Computed values

We ran r2SCAN+rVV10 on a surface Re atom (bonded to 9 Re, and to C and Si of the adsorbate; 0.1 Å above the adsorbate-free surface's top heavy atom) beside the adsorbed product of the step SiMe3(NMe2) → SiMe3* + NMe2* on pristine rhenium (0001) substrate (θ = 0.95 nm⁻²) (remark: the product may have lower forms) and found that its minimum Re–Re bond length is 2.67 Å, its d_max(Re–Re) is 2.84 Å, its bond length between surface Re and adsorbate C is 2.63 Å and its bond length between surface Re and adsorbate Si is 2.65 Å.